Computed values

Within PBEsol, ZrCoCu2 (Fmmm) is found to have a K0 of 169 GPa. Pb4SnS5 (C2/m, no. 12) was studied in PBEsol, where its K0 equals 60 GPa. NaPdO6I (P312) was studied in MACE-MPA-0 (machine-learned potential), where its K0 equals 45 GPa. ordered BaAs2.5P0.5 (Cm, no. 8) was studied in PET-OMat-S (machine-learned potential), where its K0 equals 35 GPa. TiV3N4 (Pm-3m, no. 221) was studied in PBEsol, where its K0 equals 332 GPa. TiNb3C2P2 (P3m1, no. 156) was studied in MACE-MPA-0 (machine-learned potential), where its K0 equals 231 GPa. Within HSE06, Y2ScAg3S6 (P31m, no. 157) is found to have a K0 of 64 GPa. Within PBEsol, YZnNiGe2 (I-4m2, no. 119) is found to have a K0 of 114 GPa. TaSe2H (Cm) was studied in HSE06+D3, where its K0 equals 47 GPa. V4W3Mn (P4/mmm, no. 123) was studied in PET-OMat-S (machine-learned potential), where its K0 equals 232 GPa. ordered In0.5Ga1.5Al2NP3 (Cm, no. 8) was studied in MACE-MPA-0 (machine-learned potential), where its K0 equals 83 GPa. Hf5ZrC3O2 (P1, no. 1) was studied in MACE-MPA-0 (machine-learned potential), where its K0 equals 202 GPa.